{"compound": "Cd3BeTe4", "space_group": "P-43m", "system": "Li on Be's site", "method": "HSE06", "charge-state transition level (0/−) referenced to the VBM [eV]": 0.13, "charge-state transition level (0/−) under the CBM [eV]": 1.97}
{"compound": "Li3 P7", "space_group": "P2₁2₁2₁", "system": "Ge_P center, site 4a at 0.03 0.94 0.57", "method": "DD-RSH-CAM", "remark": "further charges may be stable", "charge-state transition level (0/−) referenced to the VBM [eV]": 0.62, "charge-state transition level (0/−) under the CBM [eV]": 2.26}
{"compound": "Ag2 Be1 Se4 Sn1", "space_group": "I-42m", "system": "V_Ag center", "method": "HSE06", "charge-state transition level (0/−) referenced to the VBM [eV]": 0.05, "charge-state transition level (0/−) under the CBM [eV]": 0.67}
{"compound": "diamond cubic Si", "space_group": "Fd-3m", "system": "B on Si's site next to Pt on Si's site", "method": "HSE06", "charge-state transition level (+/0) referenced to the VBM [eV]": 0.28, "charge-state transition level (+/0) under the CBM [eV]": 0.86, "charge-state transition level (0/−) referenced to the VBM [eV]": 0.72, "charge-state transition level (0/−) under the CBM [eV]": 0.42}